Computed values

* clean hexagonal La2O3(0001), N atom (bonded to 2 H and C, and to La of the surface; donating 2 H bonds to O) of intact adsorbed aniline, coverage 0.83 per nm²: r2SCAN ΔSCF on r2SCAN+rVV10 geometries (remark: not checked against measurements; a little less sure, as it converged slowly) N 1s binding energy shift relative to N bonded to 2 H and C in gas-phase aniline -1.18 eV, final-state (screening) part of the N 1s shift (relative to N bonded to 2 H and C in gaseous aniline) -1.53 eV
* clean Mo(110), N atom (in C8H24N4Ta; bonded to 2 C and Ta, and to Mo of the surface; N-C 1.45 to 1.47 Å, N-Ta 2.35 Å, N-surface Mo 2.19 Å) of reacted Ta(NMe2)5 (split into C8H24N4Ta (on Mo) and C2H6N (on Mo)), coverage 0.89 per nm²: r2SCAN ΔSCF on r2SCAN+rVV10 geometries (remark: not checked against measurements; other products may be lower) core-level N 1s binding-energy shift (relative to N bonded to 2 C and Ta in gaseous Ta(NMe2)5, a mean over 5 such atoms, after adding the adsorbate-free surface's work function) 0.36 eV, initial-state part of the N 1s shift (relative to N bonded to 2 C and Ta in gaseous Ta(NMe2)5, a mean over 5 such atoms, after adding the adsorbate-free surface's work function) 2.44 eV, final-state (screening) part of the N 1s shift (relative to N bonded to 2 C and Ta in gaseous Ta(NMe2)5, a mean over 5 such atoms, after adding the adsorbate-free surface's work function) -2.08 eV